HfTa4Mo5 (R-3m) by DFT-r2SCAN -> ρ 13.58 g/cc, decomposition energy (negative if stable) 44 meV atom⁻¹, atomization energy per atom 6.77 eV/atom, N(E_F) 0.90 per eV per atom